HSE06+rVV10 on r²SCAN+rVV10 geometries run on isolated Re atom on defective free-standing ML 1H-MoS₂ (one V_S, upper S sublayer) (remark: the same calculation in r2SCAN+rVV10 missed its lab check; a second code binds it more weakly; a lower state that displaces an atom of the sheet isn't counted) finished: binding energy (at its deepest site, against the free atom, positive if bound) = 4.71 eV
ωB97M-V/SMD//B3LYP-D4 with no outer waters run on [Zr(C₂H₃O₂)₂(OH)₂(H₂O)] species in an aqueous medium, distorted pentagonal bipyramidal, singlet, ligand bound by 4 carboxyl O; ligand, in any protonation state: acetate finished: HOMO energy = -10.913 eV, LUMO energy (may be a diffuse state) = 0.659 eV, continuum solvation energy = -114.7 kJ/mol, dipole moment = 6.20 D
RPBE on r²SCAN geometries run on Si₀.₅Ge₀.₅(100)-(2×1):Cl surface with one Cl bonded to each dimer atom, recoil ejection of GeCl from the surface, kick 25° from the outward normal at a random open azimuth to the group GeCl as a whole, which has 2 Ge-Ge and 1 Ge-Si bonds to the surface and whose Ge lies 2.05 Å below the highest atom, 1.22 nm² cell at 0 K (remark: not checked against measurements) finished: frozen-atom removal energy (to take neutral GeCl far away with every atom frozen) = 4.05 eV
PBE0-D3(BJ)//ωB97X-D3(BJ) run on the gas-phase dissociative electron attachment e⁻ + HSCH2CH2SH → HSCHCH2SH⁻ (as loosely held pieces) + H, parent molecule: 1,2-ethanedithiol (remark: not checked against measurements) finished: thermochemical threshold energy at 0 K = 1.47 eV